Mg₃(BO₃)(CO₃)(OH) [P2₁] by HSE06 → bulk modulus in HSE06 100 GPa, shear modulus in HSE06 60 GPa, Young's modulus in HSE06 151 GPa, Young's modulus over density 51.8 GPa cm³/g
NbSeO₄F [Pmm2] by r2SCAN+rVV10 → volume 14.6 Å³ per atom
TiV₃C₄ [R3̄m] by r²SCAN → energy of formation -0.65 eV per atom
Al2GeSb2 [Pmn21] by r2SCAN+rVV10 → energy of formation -0.16 eV per atom
Sc₂GeS₅ [Pmmn] by r2SCAN+rVV10 → energy of formation -1.51 eV per atom
Mg₂TaO₄ [P3m1] by r²SCAN → energy of formation -2.87 eV per atom
Mg₂TeSe [P4̄m2] by r2SCAN+rVV10 → bulk modulus 44 GPa
tulameenite (FePt₂Cu), reaction: uptake_S by the RPA on a reaction (on r2SCAN's orbitals) → energy given off on taking up solid S by the RPA 0.61 eV per S atom
Hf2Ti3N4 [P-3m1], (10-12) surface by r²SCAN → surface energy 2.07 J/m²
Nb₄F₇ [Cmmm], without spin polarization by r²SCAN → density 5.64 g/cm³, cohesive energy 5.46 eV/atom, states at Fermi level 0.134 per eV per atom
Cu₂Al₂O₅ [Pna2₁] by r²SCAN → net moment 0.00 μB per atom
FeCoCu₂Be₃ [I4mm] by r²SCAN → volume 9.5 Å³ per atom
Fe2RuO6 [P42/mnm] by r2SCAN+U → energy of formation -1.37 eV per atom
GeSe₃ [P1̄] by r2SCAN+rVV10 → energy of formation -0.15 eV per atom
Cu₄AuPO₄ [P1̄] by r2SCAN+rVV10 → volume 11.8 Å³ per atom
Rh₂S₃ [R3̄c] by HSE06, on r2SCAN's cells → HSE06 gap's slope with pressure -2.3 meV per GPa, HSE06 gap's slope with the logarithm of the volume 0.35 eV
Rb3Fe2GaO6 [P21] by r²SCAN → bulk modulus 59 GPa
Hf₅FePd₁₄ [P4/m] by r²SCAN → density 12.93 g/cm³, cohesive energy 5.48 eV/atom, states at Fermi level 0.12 per eV per atom
B2 FeCo [Pm3̄m], double counting: fixed, bands: pbesol, kelvin: 600 by PBEsol+DMFT at 600 K with a fixed double counting, paramagnetic → paramagnet's gap by DMFT 0.0 eV, paramagnet's largest lasting local moment along one axis by DMFT 2.40 μB, largest instantaneous local moment along one axis by DMFT 2.67 μB [lab value: FeCo (phase not stated): band gap = 0 eV (metallic, no gap)]
Cd6TcO8 [Fm-3m] by r²SCAN → shear modulus 48 GPa, Young's modulus 128 GPa
Ir₂PdGe [Cmcm] by r²SCAN → calculated band gap 0.00 eV
SeS₂ [C2] by r2SCAN+rVV10 → net moment 0.00 μB per atom
DyYbHf [P4/nmm] by r²SCAN → density 10.16 g/cm³, states at Fermi level 1.06 per eV per atom
MnAlF₇ [C222₁] by r2SCAN+U (remark: the crystal is unstable) → energy to give off F2 1.42 eV per molecule